Computed values

| crystal | space group | method | CIE 1976 lightness | CIE a* | b* value | colour coordinate C* (CIELAB) |
|---|---|---|---|---|---|---|
| CeFeSi-type TiGdGe | - | r2SCAN | 73 | -1 | -1 | 1 |
| Sr5Ga2Al3Sn | P-6m2 | r2SCAN | 77 | -1 | 2 | 2 |